First-principles data

## GaN(0001), with OH on three in four of the top Ga atoms and H2O on the rest, O atom (in C5HF6O2, which has no bond to the surface; bonded to C; accepting 2 H bonds from O; one of 2 alike) of reacted hexafluoroacetylacetone (enol) (split into C5HF6O2 (with no bond to the surface) and H (on O)), coverage 0.95 per nm²
r2SCAN ΔSCF on r2SCAN+rVV10 geometries results
remark: not checked against measurements; the slab has an unscreened polarization field; the surface is metastable, as it has a lower form; other products may be lower
O 1s CLBE shift referenced to the O bonded to C in the free Hhfac molecule: -2.46 eV
initial-state part of the O 1s shift (relative to O bonded to C in gaseous Hhfac): -1.19 eV
ΔEFS, final-state contribution to the O 1s BE shift relative to O bonded to C in gaseous hfacH: -1.27 eV

## amorphous Al2O3 on amorphous In3GaZn2O8, O atom (bonded to 3 Al at 1.79 to 1.86 Å; 2.5 Å from the defect's centre; 4.6 Å into the amorphous Al2O3 from the interface) at an O vacancy (charge 0; 3.3 Å into the amorphous Al2O3 from the interface) in a stack
HSE06 ΔSCF results
remark: atoms' shifts narrowly missed their lab check; one small model of the interface
O 1s chemical shift relative to the same atom in the absence of the defect: -0.26 eV

## hydroxylated β-Ga2O3(010), with 5.8 terminal OH and 5.8 bridging OH per nm², O atom (in C5H7O2; bonded to C, and to Ga of the surface; accepting an H bond from O) of reacted acetylacetone (enol) (split into C5H7O2 (on Ga) and H (on O)), coverage 0.73 per nm²
PBEsol ΔSCF on r2SCAN+rVV10 geometries results
remark: not checked against measurements; other products may be lower
O 1s core-electron binding energy (CEBE) shift referenced to O attached to C in an isolated Hacac molecule: -0.71 eV

## amorphous In-Ga oxide (In:Ga = 1:1), O atom (neighbours Ga at 1.80 Å (which has 4 O), In at 2.05 Å (5 O), In at 2.21 Å (6 O)), defect-free, quenched sample 8
LAK ΔSCF on r2SCAN geometries results
remark: not checked against measurements; a learned potential made the glass
XPS chemical shift ΔEb of the O 1s level relative to its mean in the defect-free film: -0.01 eV

## dimerized (100) face of Si0.5Ge0.5, each dimer carrying OH on its silicon atom and H on its germanium atom, with the OH groups zigzagging from side to side along the row, O atom (bonded to Ru; one of 2 alike) of intact adsorbed RuO4, coverage 0.82 per nm²
HSE06 ΔSCF on r2SCAN+rVV10 geometries results
remark: not checked against measurements; one random arrangement of the alloy; at best metastable, as a reacted form is lower; a bond of the surface opens; less sure, as electrons probably drifted into a level that the hole pulls down
O 1s core-level shift (CLS) from the line of O bound to Ru in gas-phase RuO4: -4.55 eV

## bixbyite indium sesquioxide (Ia-3), Mo-on-In substitution neighboring a Mg-on-In substitution, charge +2, on the In site with 6 O at 2.18 Å and the In site with 6 O at 2.13 to 2.23 Å, atom: O with 1 Mo at 1.82 Å and 2 In at 2.33 to 2.43 Å, 1.8 Å from the defect
PBEsol ΔSCF on r2SCAN geometries results
remark: such values missed their lab check
ΔBE(O 1s) vs. defect-free bulk: 1.42 eV

## amorphous In-Ga-Zn-O (In:Ga:Zn = 2:1:3), O atom (neighbours Ga at 1.87 Å (which has 5 O), Zn at 1.95 Å (4 O), In at 2.03 Å (5 O); 2.87 Å from the defect) at interstitial H (charge -1; as H on metal; nearest metals Zn at 1.5 Å, Zn at 1.8 Å, Zn at 1.9 Å, Zn at 2.9 Å and Zn at 3.4 Å)
LAK ΔSCF on r2SCAN geometries results
remark: not checked against measurements; a learned potential made the glass; usually not the lowest form at this charge; includes a lasting rearrangement of the glass; without the cell's charged background, about 0.2 eV higher per unit of positive charge
XPS chemical shift ΔEb of the O 1s level relative to its mean in the defect-free film: -0.47 eV

## hafnium(IV) silicate (HfSiO4) (I4_1/amd), Hf monovacancy neighboring a P-on-Si substitution, charge -1, atom: O with 1 O at 1.49 Å and 1 Si at 1.70 Å, 1.9 Å from the defect
PBEsol ΔSCF on r2SCAN geometries results
remark: such values missed their lab check; less sure, as charge may have moved towards the hole
ΔBE(O 1s) vs. defect-free bulk: 1.36 eV

## GaN(1-100) with an overlayer of SiO2, O atom (bonded to 1 Si at 1.60 Å and 1 Ga at 1.83 Å with an angle of 124°; 3.6 Å from the defect's centre; 0.7 Å into the amorphous SiO2 from the interface) at an N vacancy with added 2 H (charge +1; 0.3 Å into the amorphous SiO2 from the interface) in a stack
PBEsol ΔSCF on HSE06 geometries results
remark: atoms' shifts narrowly missed their lab check; one small model of the interface; atoms move off their sites; a lower structure may be missing
O 1s chemical shift relative to the same atom in the absence of the defect: 0.40 eV
initial-state part of the defect-induced O 1s BE shift (same atom, with vs. without the defect): 0.48 eV
final-state contribution to the O 1s core-level shift relative to the same atom without the defect: -0.08 eV

## surface-hydroxylated m-HfO2(-111) (2.3 OH_t and 2.3 OH_br per nm²), O atom (bonded to C and Ti; one of 2 alike) of intact adsorbed Ti(OiPr)4, coverage 0.57 per nm²
HSE06 ΔSCF on r2SCAN+rVV10 geometries results
remark: not checked against measurements
O 1s binding energy shift referenced to the O bonded to C and Ti in gas-phase TTIP: -0.35 eV

## amorphous In-Ga-Zn oxide (In:Ga:Zn = 5:1:6), O atom (neighbours Zn at 1.95 Å (which has 4 O), Zn at 1.98 Å (4 O), In at 2.13 Å (5 O), Zn at 2.21 Å (4 O); 2.35 Å from the defect) at an O vacancy (charge +2; the missing O was bonded to 2 In and 2 Zn; nearest metals In at 2.2 Å, Zn at 2.5 Å, Zn at 2.5 Å, Zn at 2.9 Å and Zn at 3.2 Å)
r2SCAN ΔSCF results
remark: not checked against measurements; a learned potential made the glass; includes a lasting rearrangement of the glass; without the cell's charged background, about 0.2 eV higher per unit of positive charge
XPS chemical shift ΔEb of the O 1s level relative to its mean in the defect-free film: 0.91 eV

## dimerized Si(100) (2×1) fully covered by OH/H pairs, one per dimer, with the OH groups in line along one side of the row, O atom (in a molecule with no bond to the surface; bonded to C; accepting 2 H bonds from O) of intact adsorbed benzaldehyde, coverage 0.85 per nm²
PBEsol ΔSCF on r2SCAN+rVV10 geometries results
remark: not checked against measurements; the surface is metastable, as it has a lower form; at best metastable, as a reacted form is lower; less sure, as electrons probably drifted into a level that the hole pulls down
core-level O 1s binding-energy shift (relative to O bonded to C in gaseous benzaldehyde): -0.17 eV

## bare zinc-blende ZnS(110), O atom (bonded to H and C; donating an H bond to S) of intact adsorbed acetic acid, coverage 0.82 per nm²
r2SCAN ΔSCF on r2SCAN+rVV10 geometries results
remark: not checked against measurements
ΔBE(O 1s) vs. O bonded to H and C in AcOH(g): -0.72 eV
ΔEB^IS(O 1s) with respect to O bound to H and C in gaseous AcOH: 1.08 eV
final-state (screening) part of the O 1s shift relative to O bonded to H and C in gaseous AcOH: -1.80 eV

## amorphous oxide of In and Zn in the atomic ratio 5:1, random atom, defect-free
HSE06 ΔSCF on r2SCAN geometries results
remark: not checked against measurements; a learned potential made the glass
mean O 1s binding-energy shift of the 16 sites coordinated by 3 In and 1 Zn, referenced to the mean for O in the defect-free film: 0.03 eV
average O 1s binding energy shift of the 18 O atoms coordinated by 4 In, with respect to the O average in the defect-free film: 0.14 eV
mean Zn 2p core-level binding-energy shift over 14 sites (relative to the Zn mean in the defect-free film): 0.04 eV
Zn 2p chemical shift with respect to the average Zn 2p binding energy in the defect-free film, lowest of 14 sites: -0.32 eV
Zn 2p binding energy minus its mean over Zn atoms in the defect-free film, highest of 14 sites: 0.48 eV
1σ of the Zn 2p CLS (N = 14 sites): 0.22 eV

## film of HfO2 on SiO2-covered Si(110), O atom (bonded to 3 Hf at 2.00 to 2.20 Å; 2.7 Å from the defect's centre; 4.8 Å into the amorphous HfO2 from the SiO2/HfO2 interface nearest the channel's lower face) at interstitial H (charge -1; 3.7 Å into the amorphous HfO2 from the SiO2/HfO2 interface nearest the channel's lower face) in a stack
r2SCAN ΔSCF on HSE06 geometries results
remark: atoms' shifts narrowly missed their lab check; one small model of the interface; includes a wider rearrangement of the stack
O 1s chemical shift relative to the same atom in the absence of the defect: -0.14 eV

## InGaZnO4 in a low-density amorphous state at 4.75 g/cm³, O atom (neighbours Ga at 1.86 Å (which has 4 O), Ga at 1.87 Å (4 O), In at 2.17 Å (5 O); 2.55 Å from the defect) at an O vacancy (charge +2; the missing O was bonded to 3 In and 1 Ga; nearest metals In at 2.0 Å, In at 2.2 Å, Ga at 2.4 Å, In at 2.8 Å and Zn at 3.6 Å)
HSE06 ΔSCF on r2SCAN geometries results
remark: not checked against measurements; a learned potential made the glass; includes a lasting rearrangement of the glass; without the cell's charged background, about 0.2 eV higher per unit of positive charge
XPS chemical shift ΔEb of the O 1s level relative to its mean in the defect-free film: 0.64 eV

## amorphous oxide of In and Zn in the atomic ratio 1:3, O atom (of those within 4 Å) whose 1s level changes most at an O vacancy holding one H (charge -1; with two electrons trapped on metals)
HSE06 ΔSCF on r2SCAN geometries results
remark: not checked against measurements; a learned potential made the glass; without the cell's charged background, about 0.2 eV higher per unit of positive charge; most sites may ionize in a larger cell; some sites aren't minima in HSE06; some sites include a lasting rearrangement of the glass; most sites are probably less stable than at charge +1
average O 1s binding energy shift of the 3 O atoms coordinated by 3 Zn, with respect to the O average in the defect-free film: -0.80 eV
average O 1s binding energy shift of the 5 O atoms coordinated by 4 Zn, with respect to the O average in the defect-free film: -0.27 eV

## amorphous In-Ga-Zn-O (In:Ga:Zn = 1:2:1), O atom (neighbours Ga at 1.84 Å (which has 4 O), Ga at 1.89 Å (4 O), Zn at 2.01 Å (4 O); H at 2.19 Å; 2.19 Å from the defect) at interstitial H (charge -1; as H on metal; nearest metals In at 1.7 Å, Ga at 1.8 Å, Ga at 2.5 Å, Zn at 3.1 Å and Ga at 3.4 Å)
HSE06 ΔSCF on r2SCAN geometries results
remark: not checked against measurements; a learned potential made the glass; usually not the lowest form at this charge; includes a lasting rearrangement of the glass; without the cell's charged background, about 0.2 eV higher per unit of positive charge
XPS chemical shift ΔEb of the O 1s level relative to its mean in the defect-free film: -0.48 eV

## amorphous oxide of In and Ga in the atomic ratio 2:1, O atom (neighbours Ga at 1.94 Å (which has 5 O), In at 2.13 Å (6 O), In at 2.23 Å (6 O), In at 2.27 Å (6 O)), defect-free, quenched sample 3
HSE06 ΔSCF on r2SCAN geometries results
remark: not checked against measurements; a learned potential made the glass
XPS chemical shift ΔEb of the O 1s level relative to its mean in the defect-free film: 0.31 eV

## amorphous HfO2 on amorphous InGa3Zn2O8, O atom (bonded to 1 H at 1.00 Å, 1 Ga at 1.81 Å and 1 In at 2.16 Å; bonded to the added H; 3.6 Å into the amorphous InGa3Zn2O8 from the interface) at N on O's site with added H (charge 0; 4.9 Å into the amorphous InGa3Zn2O8 from the interface) in a stack
PBEsol ΔSCF on HSE06 geometries results
remark: atoms' shifts narrowly missed their lab check; one small model of the interface; includes a wider rearrangement of the stack
O 1s chemical shift relative to the same atom in the absence of the defect: 0.80 eV
initial-state part of the defect-induced O 1s BE shift (same atom, with vs. without the defect): 0.12 eV
final-state contribution to the O 1s core-level shift relative to the same atom without the defect: 0.68 eV

## amorphous oxide of In and Zn in the atomic ratio 2:1, O atom (neighbours Zn at 1.96 Å (which has 5 O), In at 2.07 Å (5 O), In at 2.25 Å (6 O), In at 2.30 Å (6 O)), defect-free, quenched sample 5
HSE06 ΔSCF on r2SCAN geometries results
remark: not checked against measurements; a learned potential made the glass
XPS chemical shift ΔEb of the O 1s level relative to its mean in the defect-free film: -0.09 eV

## amorphous In-Ga-Zn oxide (In:Ga:Zn = 4:1:1), O atom (neighbours Ga at 1.85 Å (which has 5 O), In at 2.17 Å (6 O), In at 2.23 Å (7 O), Zn at 2.46 Å (5 O); 2.44 Å from the defect) at interstitial H (charge -1; as H on metal; nearest metals Zn at 1.6 Å, In at 1.9 Å, Ga at 2.8 Å, In at 2.9 Å and Ga at 3.0 Å)
LAK ΔSCF on r2SCAN geometries results
remark: not checked against measurements; a learned potential made the glass; usually not the lowest form at this charge; includes a lasting rearrangement of the glass; without the cell's charged background, about 0.2 eV higher per unit of positive charge
XPS chemical shift ΔEb of the O 1s level relative to its mean in the defect-free film: -0.93 eV

## α-cristobalite SiO2(101) slab with single (Q3) silanols at a coverage of 4.9 nm⁻², O atom (in C6H16O4V; bonded to C and V; accepting an H bond from O; one of 2 alike) of the adsorbed product of the step O-VO(OiPr)2* + H2O → O-V(OH)2(OiPr)2* (earlier: VO(OiPr)3 binds at O-H and loses OiPr as iPrOH), coverage 0.61 per nm²
r2SCAN ΔSCF on r2SCAN+rVV10 geometries results
remark: not checked against measurements; the product may have lower forms
core-level O 1s binding-energy shift (relative to O bonded to C and V in gaseous VO(OiPr)3): 0.55 eV
initial-state part of the O 1s shift (relative to O bonded to C and V in gaseous VO(OiPr)3): 1.40 eV
final-state (screening) part of the O 1s shift (relative to O bonded to C and V in gaseous VO(OiPr)3): -0.85 eV

## hydroxylated h-La2O3(0001) with 10.0 OH nm⁻², surface O atom (bonded to 2 La, and to Ta of the adsorbate; level with the adsorbate-free surface's top heavy atom) beside the adsorbed product of the step O-H* + O-Ta(NMe2)4* → (O)2Ta(NMe2)3* + HNMe2 (earlier: Ta(NMe2)5 binds at O-H and loses NMe2 as HNMe2), coverage 0.83 per nm²
PBEsol ΔSCF on r2SCAN+rVV10 geometries results
remark: its lab check passed, but had no case like this; one of several forms of this termination; the surface is metastable, as it has a lower form; the substrate's O line converged slowly; the product may have lower forms; a little less sure, as it converged slowly
O 1s binding energy shift relative to the substrate peak: 0.53 eV

## bare 4H-SiC(11-20), O atom (bonded to H and C) of intact adsorbed acetylacetone (enol), coverage 0.93 per nm²
PBEsol ΔSCF on r2SCAN+rVV10 geometries results
remark: not checked against measurements; at best metastable, as a reacted form is lower
core-level O 1s binding-energy shift relative to O bonded to H and C in gaseous Hacac: -1.69 eV

## a-SiO2-coated a-InGaZnO4 (model structure 2), O atom (bonded to 1 Zn at 1.90 Å, 1 Mg at 1.96 Å and 1 In at 2.07 Å; bonded to the added Mg; 2.1 Å into the amorphous InGaZnO4 from the interface) at Mg on Ga's site with added H (charge 0; 3.3 Å into the amorphous InGaZnO4 from the interface) in a stack
HSE06 ΔSCF results
remark: atoms' shifts narrowly missed their lab check; one small model of the interface
core-level shift (CLS) of O 1s from its mean binding energy inside the pristine (defect-free) amorphous InGaZnO4: -0.57 eV

## TiN(001)/a-SiO2/TiN(001) MIM structure with 1.7 added oxygen atoms per nm², O atom (bonded to 1 Si at 1.62 Å and 1 Ti at 1.88 Å with an angle of 95°; bonded to the added Ti; 4.0 Å into the amorphous SiO2 from the electrode's outer plane) at Ti on Si's site (2.1 Å into the amorphous SiO2 from the electrode's outer plane) in a stack
r2SCAN ΔSCF results
remark: atoms' shifts narrowly missed their lab check; one small model of the interface; the shift's zero is unsure by a few tenths of an eV
ΔBE(O 1s) vs. the defect-free a-SiO2 average at 3–5.5 Å from the metal: -2.23 eV

## amorphous oxide of Ga and Zn in the atomic ratio 1:1, O atom (neighbours Ga at 1.86 Å (which has 3 O), Ga at 1.91 Å (4 O), Zn at 1.98 Å (4 O); 2.84 Å from the defect) at an O vacancy holding one H (charge -1; as H on metal; the missing O was bonded to 1 Ga and 3 Zn; nearest metals Ga at 1.8 Å, Zn at 2.6 Å, Zn at 2.6 Å, Zn at 2.7 Å and Ga at 2.8 Å)
LAK ΔSCF on r2SCAN geometries results
remark: not checked against measurements; a learned potential made the glass; metals trap two of the electrons; includes a lasting rearrangement of the glass; without the cell's charged background, about 0.2 eV higher per unit of positive charge
XPS chemical shift ΔEb of the O 1s level relative to its mean in the defect-free film: 0.33 eV

## amorphous oxide of Ga and Zn in the atomic ratio 1:5, O atom (neighbours Ga at 1.83 Å (which has 4 O), Zn at 1.92 Å (4 O), Zn at 2.03 Å (4 O), Zn at 2.14 Å (3 O); 2.46 Å from the defect) at an O vacancy (charge 0; the missing O was bonded to 1 Ga and 2 Zn; nearest metals Zn at 1.6 Å, Zn at 1.6 Å, Ga at 2.4 Å, Zn at 2.7 Å and Zn at 2.8 Å)
r2SCAN ΔSCF results
remark: not checked against measurements; a learned potential made the glass
XPS chemical shift ΔEb of the O 1s level relative to its mean in the defect-free film: 0.60 eV

## bare TiN(100), O atom (in C4H10O3P; bonded to P, and to Ti of the surface; one of 2 alike) of reacted BuPO3H2 (split into C4H10O3P (on Ti) and H (on Ti)), coverage 0.56 per nm²
RPBE ΔSCF on r2SCAN+rVV10 geometries results
remark: not checked against measurements; other products may be lower
core-level O 1s binding-energy shift (relative to O bonded to P in gaseous BuPO3H2, after adding the adsorbate-free surface's work function): -2.60 eV

## amorphous In-Ga-Zn-O (In:Ga:Zn = 10:1:1), O atom (of a hydroxyl; neighbours In at 2.16 Å (which has 5 O), In at 2.29 Å (6 O), In at 2.46 Å (6 O); H at 0.972 Å; 0.97 Å from the defect) at interstitial H (charge +1; as a hydroxyl; nearest metals In at 2.7 Å, In at 2.7 Å, In at 2.7 Å, In at 3.2 Å and In at 3.2 Å)
r2SCAN ΔSCF results
remark: a learned potential made the glass; the structure isn't a minimum in HSE06; without the cell's charged background, about 0.2 eV higher per unit of positive charge
XPS chemical shift ΔEb of the O 1s level relative to its mean in the defect-free film: 1.61 eV

## amorphous In-Ga-Zn oxide (In:Ga:Zn = 2:3:1), O atom (neighbours Ga at 1.87 Å (which has 5 O), Ga at 1.92 Å (4 O), Zn at 2.05 Å (5 O); 2.42 Å from the defect) at an O vacancy holding one H (charge -1; as H on metal; the missing O was bonded to 1 In, 2 Ga and 1 Zn; nearest metals Zn at 1.6 Å, Ga at 2.0 Å, Ga at 2.1 Å, In at 2.5 Å and Ga at 2.9 Å)
r2SCAN ΔSCF results
remark: not checked against measurements; a learned potential made the glass; it may ionize in a larger cell; metals trap two of the electrons, and in HSE06 such forms are almost never as stable as charge +1; without the cell's charged background, about 0.2 eV higher per unit of positive charge
XPS chemical shift ΔEb of the O 1s level relative to its mean in the defect-free film: -0.11 eV